DFT results

Task: estimate the SG4 result for the (100) surface of Ti3MoGa2 in Cmmm (8.5 Å film) (remark: doubtful: it includes the strain energy of another functional's geometry).
Answer: specific surface energy 2.38 J/m²

Q: What does PBEsol give for a (110)-oriented tetragonal Ti2TaSb surface in P4/mmm (4.9 Å film)?
A: The specific surface energy is 1.60 J/m².

Q: What does optPBE-vdW give for the (001) surface of BaNiGe in Cmce (15.4 Å film) (remark: doubtful: it includes the strain energy of another functional's geometry)?
A: The specific surface energy is 1.05 J/m².

Q: What does HSE06 give for a (001)-oriented orthorhombic LaZrCu surface in Cmcm (7.4 Å film) (remark: doubtful: it includes the strain energy of another functional's geometry)?
A: The specific surface energy is 1.21 J/m².

Task: estimate the SevenNet-l3i5 (machine-learned potential) result for the (100) surface of In6P5As in C2 (18.8 Å film).
Answer: specific surface energy 0.58 J/m²

Task: estimate the r2SCAN result for the (100) surface of Cd5HgTe6 in C2 (20.7 Å film).
Answer: specific surface energy 0.29 J/m²

Task: estimate the MACE-MPA-0 (machine-learned potential) result for a (11-20)-oriented hexagonal CaCuSb surface in P6_3/mmc (6.6 Å film).
Answer: specific surface energy 0.85 J/m²

Q: What does HISS give for the (110) surface of Hf8C2N3 in C2/m (11.0 Å film) (remark: doubtful: it includes the strain energy of another functional's geometry)?
A: The specific surface energy is 2.40 J/m².

Q: What does HSE06 give for a (110)-oriented tetragonal Mg5Rh4Pd surface in P4/mmm (8.8 Å film) (remark: doubtful: it includes the strain energy of another functional's geometry)?
A: The specific surface energy is 1.59 J/m².

Q: What does MACE-MPA-0 (machine-learned potential) give for a (010)-oriented orthorhombic V9Cu surface in Cmmm (7.9 Å film)?
A: The specific surface energy is 2.28 J/m².

Task: estimate the r2SCAN result for a (110)-oriented tetragonal Pb2SSe surface in I4_1/amd (8.5 Å film).
Answer: specific surface energy 0.28 J/m²

Task: estimate the rMS-RPBEl result for a (100)-oriented tetragonal SrInN surface in P4/nmm (9.6 Å film) (remark: doubtful: it includes the strain energy of another functional's geometry).
Answer: specific surface energy 0.77 J/m²